[ωB97X-D3(BJ)] gaseous GeMe3(dmp)⁺, doublet, rearranged, cation of: (3-dimethylaminopropyl)trimethylgermane: Ge partial atomic charge (Hirshfeld) = 0.48 e, integrated spin density on the Ge atom (Hirshfeld partitioning) = 0.00